Relaxed structures from a DFT study of Fe on Ga's site at the perfect basal screw dislocation in GaN (P63mc)

They can include metastable forms and reference structures, such as a clean host or a free molecule. Learned potentials proposed many of the starting structures, and made any amorphous part.

The defect in the dipole's cell (FeGa287N288, charge -1, net moment 4 μB), relaxed in r2SCAN:
576
Lattice="16.6421 -15.5336 1.5917 16.5744 15.5336 -1.592 0 0 12.7345" pbc="T T T"
N 23.262 7.451 -0.684
Ga 10.364 8.082 -0.624
N 12.205 7.447 -0.472
Ga 21.43 8.09 -0.515
N 21.433 10.047 -0.495
Ga 12.207 10.67 -0.487
N 21.425 4.872 -0.398
Ga 12.22 5.498 -0.415
N 17.735 7.459 -0.406
Ga 15.897 8.091 -0.397
N 15.897 10.041 -0.402
Ga 17.736 10.68 -0.397
N 15.903 4.865 -0.31
Ga 17.742 5.507 -0.32
N 17.732 12.631 -0.324
Ga 15.892 13.267 -0.301
N 12.204 2.26 -0.18
Ga 21.389 2.914 -0.207
N 17.723 2.275 -0.127
Ga 15.895 2.914 -0.14
N 15.93 -0.318 0.142
Ga 17.762 0.329 0.12
N 21.425 -0.342 0.225
Ga 12.242 0.315 0.183
N 3.86 2.273 0.206
Ga 29.725 2.911 0.17
N 17.771 -2.904 0.328
Ga 15.934 -2.267 0.302
Ga 23.233 0.338 0.321
N 25.986 2.247 0.324
N 12.248 -2.919 0.39
Ga 21.457 -2.278 0.429
N 10.43 -0.327 0.378
Ga 10.414 -2.272 0.531
N 23.297 -2.898 0.641
Ga 7.61 2.9 0.562
N 7.613 4.849 0.612
Ga 26.046 5.48 0.608
N 10.406 -5.499 0.651
Ga 23.31 -4.847 0.66
N 27.011 -5.503 0.942
Ga 6.701 -4.854 0.936
Ga 24.201 8.081 0.881
N 6.69 -2.896 0.963
N 24.218 4.85 0.982
Ga 9.444 5.488 0.966
N 9.43 7.439 0.954
Ga 27.015 -2.265 1.061
Ga 24.198 2.892 1.065
N 20.497 7.462 1.093
Ga 13.133 8.087 1.126
N 13.135 10.034 1.11
Ga 20.503 10.678 1.113
N 28.851 -2.918 1.201
Ga 4.854 -2.274 1.173
N 27.031 -0.324 1.215
N 9.393 2.245 1.245
N 13.146 4.858 1.201
Ga 20.502 5.509 1.191
N 14.973 7.453 1.195
Ga 18.66 8.093 1.179
N 18.661 10.046 1.186
Ga 14.973 10.676 1.191
Ga 6.645 0.346 1.316
N 18.66 4.873 1.28
Ga 14.982 5.502 1.268
N 14.972 12.625 1.276
Ga 18.657 13.267 1.275
N 4.838 -0.321 1.388
N 32.535 -0.317 1.45
Ga 28.84 0.319 1.404
N 20.443 2.27 1.424
Ga 13.136 2.91 1.402
Ga 1.145 0.328 1.476
N 14.968 2.27 1.467
Ga 18.636 2.921 1.451
N 14.995 -13.261 1.713
Ga 18.678 -12.613 1.747
N 18.677 -0.319 1.743
Ga 15.003 0.321 1.716
N 13.177 -0.324 1.79
Ga 20.504 0.336 1.765
N 28.81 2.264 1.76
Ga 4.795 2.924 1.837
N 18.699 -10.662 1.907
Ga 15.011 -10.033 1.911
N 15.011 -2.909 1.909
Ga 18.693 -2.266 1.915
Ga 26.978 2.907 1.911
N 13.179 -10.673 1.973
Ga 20.535 -10.022 1.997
N 15.01 -8.081 1.989
Ga 18.695 -7.439 2.008
N 18.698 -5.49 2.001
Ga 15.011 -4.859 1.993
N 20.527 -2.909 2.024
Ga 13.173 -2.274 1.955
Ga 9.446 0.315 1.961
N 6.59 2.239 2.024
N 20.535 -8.074 2.096
Ga 13.168 -7.45 2.053
N 13.174 -5.499 2.072
Ga 20.539 -4.856 2.078
N 24.287 -0.319 2.051
N 9.464 -8.093 2.225
N 9.464 -2.907 2.165
Ga 24.246 -2.256 2.245
N 26.997 4.852 2.163
Ga 6.664 5.487 2.193
Ga 24.236 -7.449 2.304
N 24.242 -5.497 2.275
Ga 9.473 -4.86 2.255
N 7.635 -5.493 2.507
Ga 26.079 -4.857 2.521
Ga 7.64 -2.26 2.544
N 23.267 7.443 2.496
N 26.071 -2.911 2.613
N 10.388 4.848 2.599
Ga 23.273 5.483 2.584
Ga 10.364 8.082 2.559
N 12.205 7.448 2.711
Ga 21.432 8.088 2.668
N 21.435 10.044 2.688
Ga 12.207 10.67 2.696
N 3.92 -2.902 2.765
Ga 29.774 -2.27 2.819
N 7.687 -0.315 2.756
Ga 26.047 0.326 2.814
N 23.193 2.24 2.808
Ga 10.378 2.905 2.835
N 21.428 4.875 2.783
Ga 12.219 5.498 2.769
N 17.734 7.459 2.779
Ga 15.896 8.091 2.787
N 15.898 10.041 2.782
Ga 17.737 10.68 2.786
N 15.902 4.865 2.875
Ga 17.74 5.508 2.865
N 17.733 12.631 2.859
Ga 15.893 13.267 2.883
N 2.077 -0.316 3.042
N 29.783 -0.322 2.98
Ga 3.901 0.337 3.028
N 12.204 2.261 3.004
Ga 15.889 2.915 3.048
Ga 21.402 2.92 2.962
Ga 31.605 0.323 3.059
N 17.715 2.275 3.066
N 17.756 -13.259 3.315
Ga 15.921 -12.618 3.318
N 15.926 -0.318 3.328
Ga 17.756 0.329 3.309
N 21.442 -0.322 3.405
Ga 12.242 0.315 3.367
N 3.861 2.273 3.388
Ga 29.742 2.913 3.358
N 15.939 -10.668 3.49
Ga 17.773 -10.025 3.505
N 17.769 -2.903 3.516
Ga 15.931 -2.268 3.487
Ga 23.253 0.354 3.495
N 26.003 2.254 3.508
N 21.464 -10.659 3.59
Ga 12.25 -10.035 3.588
N 17.773 -8.076 3.592
Ga 15.932 -7.442 3.58
N 15.936 -5.492 3.587
Ga 17.775 -4.853 3.585
N 12.248 -2.919 3.574
Ga 21.463 -2.269 3.613
N 10.43 -0.326 3.562
N 12.242 -8.082 3.653
Ga 21.466 -7.442 3.704
N 21.47 -5.492 3.686
Ga 12.245 -4.868 3.669
Ga 10.414 -2.272 3.715
Ga 7.61 2.901 3.745
Ga 10.398 -7.455 3.802
N 10.406 -5.5 3.833
Ga 23.31 -4.848 3.846
N 23.298 -2.897 3.826
N 7.613 4.85 3.795
Ga 26.052 5.488 3.799
N 23.303 -8.094 3.875
N 27.011 -5.503 4.126
Ga 6.701 -4.852 4.12
N 6.69 -2.894 4.147
Ga 9.443 5.488 4.15
N 9.43 7.439 4.137
Ga 24.202 8.081 4.065
Ga 27.017 -2.265 4.244
N 24.225 4.858 4.167
Ga 24.22 2.904 4.256
N 20.498 7.462 4.275
Ga 13.133 8.086 4.31
N 13.136 10.034 4.293
Ga 20.504 10.677 4.296
N 28.852 -2.919 4.385
Ga 4.853 -2.273 4.357
N 27.036 -0.324 4.393
N 9.392 2.245 4.429
N 13.145 4.858 4.385
Ga 20.504 5.51 4.376
N 14.972 7.453 4.378
Ga 18.661 8.094 4.363
N 18.662 10.046 4.37
Ga 14.973 10.676 4.375
Ga 6.645 0.347 4.5
N 18.663 4.873 4.463
Ga 14.981 5.503 4.453
N 14.974 12.624 4.459
Ga 18.656 13.267 4.459
N 4.838 -0.321 4.572
N 32.538 -0.318 4.632
Ga 28.846 0.32 4.588
N 20.466 2.276 4.596
Ga 13.134 2.911 4.587
Ga 18.648 2.921 4.632
Ga 1.148 0.328 4.66
N 14.965 2.27 4.654
N 15.005 -13.262 4.896
Ga 18.68 -12.612 4.928
N 18.686 -0.314 4.926
Ga 15.001 0.322 4.902
N 28.823 2.265 4.939
N 13.176 -0.324 4.975
Ga 20.515 0.342 4.951
Ga 4.794 2.924 5.021
N 18.7 -10.662 5.09
Ga 15.015 -10.03 5.095
N 15.01 -2.908 5.095
Ga 13.172 -2.273 5.14
Ga 18.696 -2.263 5.099
Ga 9.446 0.316 5.145
Ga 26.992 2.91 5.1
N 13.184 -10.672 5.156
Ga 20.535 -10.021 5.181
N 15.011 -8.079 5.172
Ga 13.169 -7.447 5.237
Ga 18.697 -7.437 5.191
N 18.7 -5.488 5.185
Ga 15.012 -4.858 5.177
N 20.532 -2.901 5.207
N 24.29 -0.309 5.227
N 6.589 2.239 5.208
N 20.536 -8.074 5.28
N 13.174 -5.497 5.256
Ga 20.541 -4.851 5.262
N 9.464 -2.907 5.348
N 27.004 4.856 5.346
N 9.466 -8.089 5.409
Ga 9.473 -4.86 5.438
Ga 24.247 -2.249 5.428
Ga 6.663 5.488 5.377
Ga 24.236 -7.449 5.488
N 24.242 -5.497 5.458
N 7.635 -5.493 5.689
Ga 26.079 -4.856 5.704
Ga 7.641 -2.26 5.728
N 23.268 7.446 5.677
Ga 10.364 8.082 5.743
N 26.071 -2.91 5.794
N 10.388 4.848 5.782
Ga 23.278 5.485 5.773
N 3.92 -2.902 5.948
N 7.688 -0.314 5.94
N 12.205 7.448 5.895
Ga 21.432 8.089 5.852
N 21.435 10.045 5.872
Ga 12.208 10.669 5.88
Ga 29.776 -2.271 6.003
Ga 26.056 0.33 5.996
N 23.214 2.255 5.96
Ga 10.377 2.905 6.019
N 21.431 4.88 5.965
Ga 12.219 5.498 5.953
Ga 17.741 5.508 6.048
N 17.734 7.46 5.961
Ga 15.896 8.092 5.97
N 15.897 10.042 5.966
Ga 17.736 10.68 5.97
N 17.732 12.631 6.043
Ga 21.417 2.926 6.144
N 15.903 4.865 6.057
Ga 15.892 13.267 6.067
N 2.076 -0.316 6.227
N 29.789 -0.324 6.161
Ga 3.9 0.338 6.213
Ga 31.609 0.323 6.242
N 12.203 2.261 6.188
N 17.722 2.277 6.245
Ga 15.894 2.915 6.23
N 17.762 -13.259 6.498
Ga 15.93 -12.617 6.501
N 15.931 -0.317 6.511
Ga 17.763 0.331 6.494
Ga 29.756 2.915 6.538
N 21.452 -0.313 6.588
Ga 12.241 0.315 6.551
N 3.861 2.273 6.573
N 15.942 -10.667 6.673
Ga 17.776 -10.024 6.688
N 17.772 -2.901 6.699
Ga 15.934 -2.266 6.671
N 10.43 -0.326 6.746
Ga 23.265 0.368 6.684
N 26.017 2.252 6.671
N 21.464 -10.659 6.774
Ga 12.255 -10.032 6.773
N 12.244 -8.08 6.836
N 17.775 -8.074 6.776
Ga 15.934 -7.441 6.764
N 15.937 -5.491 6.77
Ga 17.776 -4.85 6.769
N 12.247 -2.918 6.758
Ga 21.468 -2.26 6.797
Ga 21.466 -7.44 6.887
N 21.471 -5.489 6.869
Ga 12.246 -4.867 6.854
Ga 10.414 -2.271 6.899
Ga 7.609 2.901 6.929
Ga 10.4 -7.453 6.989
N 10.406 -5.498 7.016
Ga 23.311 -4.844 7.029
N 23.301 -2.895 7.008
N 7.613 4.849 6.979
Ga 26.053 5.486 6.986
N 23.302 -8.093 7.058
Ga 24.203 8.085 7.247
N 27.012 -5.502 7.309
Ga 6.701 -4.851 7.303
N 6.69 -2.893 7.33
N 24.228 4.858 7.346
Ga 9.443 5.488 7.333
N 9.43 7.439 7.321
Ga 27.019 -2.268 7.426
Ga 4.853 -2.273 7.54
Ga 24.232 2.895 7.459
N 20.496 7.464 7.457
Ga 13.133 8.086 7.494
Ga 18.66 8.094 7.546
N 13.136 10.033 7.478
Ga 20.503 10.678 7.48
N 28.855 -2.921 7.568
N 27.048 -0.334 7.567
N 9.392 2.245 7.613
N 13.146 4.858 7.569
N 18.661 4.876 7.645
Ga 14.982 5.502 7.636
Ga 20.503 5.511 7.56
N 14.973 7.453 7.562
N 18.661 10.047 7.553
Ga 14.972 10.676 7.559
N 14.972 12.625 7.643
Ga 18.656 13.267 7.643
Ga 6.644 0.347 7.684
N 4.837 -0.321 7.756
N 32.535 -0.317 7.819
Ga 1.146 0.328 7.845
Ga 28.852 0.32 7.768
N 14.967 2.271 7.836
N 20.473 2.285 7.774
Ga 13.136 2.911 7.77
Ga 18.656 2.924 7.814
N 15.015 -13.262 8.077
Ga 18.679 -12.613 8.114
N 18.695 -0.311 8.109
Ga 15.003 0.322 8.085
Ga 20.528 0.353 8.136
N 28.846 2.263 8.109
N 13.177 -0.323 8.158
Ga 4.794 2.924 8.205
N 13.188 -10.67 8.338
N 18.699 -10.662 8.274
Ga 15.018 -10.029 8.279
N 15.011 -2.908 8.277
Ga 13.173 -2.273 8.323
Ga 18.701 -2.259 8.283
Ga 9.446 0.316 8.329
Ga 27.01 2.896 8.272
Ga 20.535 -10.022 8.364
N 15.013 -8.078 8.355
Ga 13.171 -7.447 8.422
Ga 18.698 -7.436 8.375
N 13.175 -5.497 8.439
N 18.702 -5.486 8.369
Ga 15.012 -4.858 8.36
Ga 20.544 -4.846 8.446
N 20.537 -2.895 8.391
N 24.3 -0.314 8.405
N 6.589 2.239 8.392
N 20.536 -8.074 8.463
N 9.464 -2.906 8.531
N 27.006 4.851 8.529
N 9.467 -8.087 8.592
N 24.242 -5.497 8.641
Ga 9.473 -4.859 8.622
Ga 24.249 -2.243 8.613
Ga 6.663 5.487 8.56
Ga 24.236 -7.449 8.672
N 7.636 -5.489 8.872
Ga 26.079 -4.855 8.887
Ga 7.64 -2.26 8.912
N 23.263 7.458 8.853
Ga 10.364 8.082 8.927
N 26.073 -2.911 8.978
N 10.388 4.848 8.966
Ga 23.276 5.492 8.953
Ga 21.431 8.091 9.034
N 3.92 -2.901 9.131
N 7.687 -0.315 9.124
N 23.232 2.267 9.104
N 21.427 4.886 9.146
Ga 12.219 5.498 9.136
N 12.205 7.447 9.079
N 17.735 7.46 9.145
N 15.897 10.042 9.149
N 21.432 10.048 9.055
Ga 12.207 10.669 9.064
Ga 29.773 -2.27 9.188
Ga 26.075 0.336 9.165
Ga 10.378 2.904 9.203
N 15.904 4.865 9.241
Ga 17.742 5.508 9.232
Ga 15.896 8.091 9.154
Ga 17.736 10.68 9.154
N 17.732 12.631 9.227
Ga 21.453 2.93 9.322
Ga 15.892 13.267 9.251
N 2.076 -0.316 9.411
N 29.78 -0.323 9.352
Ga 3.9 0.337 9.397
Ga 31.601 0.323 9.429
N 12.203 2.261 9.371
N 17.724 2.277 9.425
Ga 15.896 2.915 9.412
N 17.759 -13.259 9.684
Ga 15.925 -12.619 9.69
N 15.931 -0.317 9.693
Ga 12.242 0.315 9.735
Ga 17.764 0.331 9.673
Ga 29.736 2.908 9.732
N 21.474 -0.302 9.772
Ga 23.291 0.422 9.848
N 26.055 2.208 9.79
N 3.86 2.273 9.757
N 15.941 -10.668 9.858
Ga 17.775 -10.025 9.872
Ga 15.934 -7.442 9.949
N 12.248 -2.918 9.941
N 17.772 -2.901 9.88
Ga 15.934 -2.266 9.853
N 10.43 -0.326 9.93
N 21.464 -10.659 9.958
Ga 12.253 -10.035 9.957
N 12.245 -8.081 10.019
N 17.774 -8.075 9.959
N 15.937 -5.491 9.954
Ga 12.246 -4.867 10.037
Ga 17.776 -4.851 9.951
Ga 21.477 -2.251 9.98
Ga 21.467 -7.442 10.07
N 21.472 -5.492 10.051
Ga 10.414 -2.272 10.083
Ga 7.609 2.9 10.113
N 23.303 -8.094 10.241
Ga 10.401 -7.452 10.172
N 10.407 -5.496 10.199
Ga 23.311 -4.845 10.211
N 23.303 -2.897 10.191
N 7.613 4.849 10.162
Ga 26.033 5.483 10.161
Ga 24.201 8.072 10.43
N 27.011 -5.503 10.493
Ga 6.701 -4.854 10.488
N 6.69 -2.895 10.514
N 24.212 4.91 10.519
Ga 9.443 5.487 10.517
N 9.43 7.439 10.504
Ga 27.015 -2.268 10.614
N 20.498 7.462 10.643
Ga 4.853 -2.274 10.724
Fe 24.229 2.911 10.745
Ga 20.506 5.507 10.742
N 14.973 7.453 10.746
Ga 13.133 8.086 10.677
Ga 18.662 8.093 10.73
N 13.135 10.033 10.662
N 18.661 10.046 10.737
Ga 14.972 10.676 10.743
Ga 20.503 10.678 10.664
N 28.852 -2.922 10.753
N 27.033 -0.337 10.771
N 9.392 2.245 10.796
N 13.146 4.858 10.752
N 18.663 4.874 10.829
Ga 14.982 5.502 10.819
N 14.971 12.625 10.827
Ga 18.656 13.267 10.826
N 4.838 -0.321 10.939
Ga 6.645 0.346 10.867
N 32.534 -0.317 11.003
Ga 1.145 0.328 11.028
Ga 28.832 0.325 10.957
N 14.968 2.27 11.018
N 20.476 2.278 10.951
Ga 13.136 2.91 10.953
Ga 18.658 2.921 10.992
N 15.003 -13.263 11.267
Ga 18.678 -12.613 11.299
N 13.177 -0.324 11.341
N 18.691 -0.314 11.289
Ga 15.003 0.322 11.267
Ga 20.525 0.343 11.311
N 28.794 2.268 11.309
Ga 4.794 2.924 11.389
Ga 26.923 2.902 11.416
N 13.184 -10.675 11.525
N 18.699 -10.662 11.459
Ga 15.014 -10.032 11.464
Ga 20.535 -10.022 11.548
N 15.012 -8.08 11.539
Ga 15.011 -4.859 11.544
N 15.011 -2.909 11.46
Ga 13.173 -2.273 11.506
Ga 18.7 -2.263 11.463
Ga 9.446 0.315 11.512
N 20.536 -8.075 11.647
Ga 13.169 -7.45 11.606
Ga 18.697 -7.438 11.558
N 13.174 -5.498 11.624
N 18.7 -5.489 11.551
Ga 20.542 -4.853 11.624
N 20.533 -2.905 11.564
N 24.288 -0.311 11.606
N 6.589 2.239 11.575
N 9.464 -2.908 11.716
N 26.993 4.849 11.71
Ga 6.663 5.487 11.744
N 9.47 -8.082 11.774
N 24.241 -5.499 11.825
Ga 9.472 -4.863 11.806
Ga 24.246 -2.248 11.794
Ga 24.235 -7.45 11.855
N 7.634 -5.495 12.057
Ga 26.078 -4.857 12.072
Ga 7.64 -2.261 12.095
N 10.388 4.847 12.15
Ga 23.273 5.483 12.122
N 26.069 -2.913 12.166
N 3.92 -2.901 12.315
N 7.688 -0.315 12.307
Ga 29.772 -2.268 12.369
Ga 26.041 0.322 12.364
N 23.132 2.185 12.429
Ga 10.378 2.904 12.386
N 29.779 -0.321 12.533
N 2.076 -0.316 12.594
Ga 3.9 0.337 12.58
Ga 31.601 0.324 12.611
N 17.757 -13.259 12.868
Ga 15.922 -12.619 12.873
N 15.94 -10.669 13.042
N 21.464 -10.659 13.141
Ga 12.243 -10.041 13.138
Ga 17.773 -10.026 13.056
N 17.773 -8.076 13.143
Ga 15.932 -7.443 13.132
N 15.936 -5.493 13.137
Ga 17.775 -4.853 13.134
N 12.242 -8.085 13.204
N 21.469 -5.492 13.235
Ga 12.245 -4.868 13.221
Ga 21.466 -7.442 13.254
N 23.302 -8.094 13.425
Ga 10.398 -7.456 13.353
